orthorhombic TiRhSi [Pnma] by r²SCAN → ΔSC 0.96 meV, relative width of the superconducting gap distribution 33 %, λL 95 nm, coherence length in the superconducting state 28 nm, γ (with electron-phonon mass enhancement) 9.9 mJ/(K² mol of formula units), DOS at EF summed over both spin channels 0.82 per eV per atom
Nb3Ru [Pm-3n] by r²SCAN → ΔSC 0.30 meV, relative width of the superconducting gap distribution 29 %, λL 51 nm, coherence length in the superconducting state 190 nm, γ (with electron-phonon mass enhancement) 12 mJ/(K² mol of formula units), DOS at EF summed over both spin channels 0.81 per eV per atom